Computed values

1. amorphous InGaZnO_x (In/Ga/Zn molar ratio 3/2/1), O atom (neighbours Ga at 1.91 Å (which has 5 O), In at 2.12 Å (6 O), In at 2.22 Å (6 O), In at 2.45 Å (6 O)), defect-free, quenched sample 7, 1 eV broadening, energy scale calibrated to ZnO's measured peak: r2SCAN with half a core hole (remark: not checked against measurements; a learned potential made the glass) X-ray absorption cross-section σ at O K-edge peak 1 of 4 0.88 Mb, peak absorption cross section at the oxygen K edge (2nd peak out of 4) 0.82 Mb, O K-edge XANES peak cross-section (peak 3 of 4) 0.75 Mb, O K-edge absorption cross section at the 4th of 4 peaks 0.83 Mb
2. non-crystalline In-Zn oxide of metal composition In:Zn = 1:2, O atom (neighbours Zn at 1.95 Å (which has 4 O), Zn at 2.03 Å (4 O), In at 2.06 Å (6 O), Zn at 2.26 Å (5 O)), defect-free, quenched sample 7, 1 eV broadening, energy scale calibrated to ZnO's measured peak: r2SCAN with a full core hole (remark: not checked against measurements; a learned potential made the glass) X-ray absorption cross-section σ at O K-edge peak 1 of 3 0.95 Mb, peak absorption cross section at the oxygen K edge (2nd peak out of 3) 0.62 Mb, O K-edge XANES peak cross-section (peak 3 of 3) 0.41 Mb
3. amorphous Ga-Zn oxide (Ga:Zn = 1:5), O atom (neighbours Ga at 1.95 Å (which has 4 O), Zn at 1.95 Å (4 O), Zn at 1.96 Å (4 O), Zn at 2.02 Å (4 O)), defect-free, quenched sample 3, 1 eV broadening, energy scale calibrated to ZnO's measured peak: r2SCAN with a full core hole (remark: not checked against measurements; a learned potential made the glass) X-ray absorption cross-section σ at O K-edge peak 1 of 3 1.06 Mb, peak absorption cross section at the oxygen K edge (2nd peak out of 3) 1.06 Mb, O K-edge XANES peak cross-section (peak 3 of 3) 0.42 Mb
4. non-crystalline In-Zn oxide of metal composition In:Zn = 5:1, O atom (neighbours Zn at 1.90 Å (which has 4 O), In at 2.05 Å (5 O), In at 2.21 Å (4 O), In at 2.38 Å (6 O); 2.36 Å from the defect) at an O vacancy (charge 0; the missing O was bonded to 3 In; nearest metals In at 1.8 Å, In at 1.9 Å, In at 2.4 Å, Zn at 3.0 Å and In at 3.8 Å), 1 eV broadening, energy scale calibrated to ZnO's measured peak: r2SCAN with a full core hole (remark: not checked against measurements; a learned potential made the glass) X-ray absorption cross-section σ at O K-edge peak 1 of 2 1.02 Mb, peak absorption cross section at the oxygen K edge (2nd peak out of 2) 0.76 Mb